DFT results

Crystal & Symmetry & Method & Magnetic moment [μB per atom] \\
\hline
GaCsH3 & R-3m & r2SCAN & 0.0 \\
YBaTe2 & R-3m & r²SCAN+rVV10 & 0.0 \\
Bi3YO6 & Pmn2_1 & r2SCAN & 0.0 \\
TaBaN2 & P4/nmm & r2SCAN & 0.1 \\